| Crystal | Symmetry | System | Theory | Remark | Workfunction [eV] |
|---|---|---|---|---|---|
| Ag₃AuF₁₂(010) surface | P1̄ | terminated by half a layer of F, with 2 F and F beneath | r2SCAN | The work function lies outside the usual range, so it may be wrong | 9.35 |
| Sc₃NiAl₃Ge₂(101̄0) surface | P6̄2m | Sc-terminated, with Ge beneath | r2SCAN | - | 3.45 |
| NdScSb(103) surface | I4/mmm | Sc-terminated, with Sb beneath | r2SCAN+rVV10 | - | 3.40 |
| U3Si | I4/mcm | (101) surface, ending in U over USi | r2SCAN | - | 3.36 |
| NbPd₃Zn₂(100) surface | P4/mmm | terminated by 3 Pd, with NbZn₂ beneath | r2SCAN | - | 4.40 |
| Y₂Ni₃PdGa₄(001) surface | P4̄m2 | Y-terminated, with Ni beneath | r2SCAN | - | 2.70 |
| Ca₂ScRh₄As₃(001) surface | P4̄m2 | Ca-terminated, with Rh beneath | r2SCAN | - | 2.76 |
| rutile CrO₂(301) surface | P4₂/mnm | O-terminated, with Cr beneath | r2SCAN | - | 6.68 |
| FeGa₅(110) surface | I4/mcm | terminated by 2 Ga, with Ga beneath | r2SCAN | - | 4.50 |
| SrIr₂GaSi(100) surface | P4/nmm | SrIr₂GaSi-terminated, with SrIr₂GaSi beneath | r2SCAN | - | 3.75 |
| Y₁₀Sn₃Sb₃(0001) surface | P6̄2m | terminated by 2 Y, with Y₃Sn₃ beneath | r2SCAN | - | 2.29 |
| Pr₅Ni₆In₁₁(110) surface | Cmmm | In-terminated, with Pr and Ni beneath | r2SCAN | - | 3.50 |
| Ba₆Os₂ON₆(101̄1) surface | R3̄ | N-terminated, with Ba and OsN beneath | r2SCAN | - | 1.75 |
| Ni₇PdSi₈(010) surface | P1̄ | Ni-terminated, with Si, Si, Ni, Si and Pd beneath | r2SCAN | - | 4.75 |
| Zr₅AgSn₃(0001) surface | P6₃/mcm | Zr₂Ag-terminated, with Zr₃Sn₃ beneath | r2SCAN | - | 3.11 |
| Mg₃TaRh₄(010) surface | Pmmm | MgTaRh₂-terminated, with Mg₂Rh₂ beneath | r2SCAN | - | 4.46 |
| AuCu3-type YSn3 | Pm-3m | (110) surface, ending in half a plane of Sn over YSn | r2SCAN | - | 4.15 |
| MnCu7 | Fm-3m | (110) surface, ending in half a plane of Cu over MnCu3 | r2SCAN | - | 4.42 |
| Y2Pd2In | P4/mbm | (100) surface, ending in half a plane of In over Pd | r2SCAN | - | 3.90 |
| Fe₂AlSi(100) surface | Pm3̄m | Al₃Si-terminated, with 4 Fe beneath | r2SCAN | - | 3.34 |
| Mn₂RuSn(101) surface | I4̄m2 | Mn-terminated, with Ru beneath | r2SCAN | - | 3.68 |
| Co7Al12 | P-1 | (010) surface, ending in half a plane of CoAl2 over CoAl | r2SCAN | - | 4.51 |
| Ca₂Cu₂Ga(011) surface | Immm | Ca-terminated, with Cu beneath | r2SCAN | - | 2.54 |
| TiMnAl₂(102) surface | P4/mmm | TiMnAl₂-terminated, with TiMnAl₂ beneath | r2SCAN | - | 4.46 |
| MnFe₂AuN(100) surface | P4/mmm | FeAu-terminated, with MnFeN beneath | r2SCAN | - | 4.65 |
| Mg₄Pt₃Au(101) surface | P4/mmm | Pt-terminated, with Mg and Au beneath | r2SCAN | - | 4.03 |
| Ge3Si13 | P1 | (-211) surface, ending in Ge2Si6 over GeSi7 | r2SCAN | - | 4.82 |
| Ca₃Ga₃Ge₃O₁₄(112̄0) surface | P321 | terminated by 2 O, with 2 Ga beneath | r2SCAN | - | 7.91 |
| C14 MoBe2 | P63/mmc | (0001) surface, ending in Mo over Be | r2SCAN | - | 4.08 |
| ScRh3Ga2 | P-3m1 | (0001) surface, ending in half a plane of Sc over Rh | r2SCAN | - | 3.07 |
| VPt3 | Pm-3m | (111) surface, ending in VPt3 over VPt3 | r2SCAN | - | 5.14 |
| β-Mn-type Mo₃Al₂C(111) surface | - | Al-terminated, with 3 Al beneath | r2SCAN | - | 4.55 |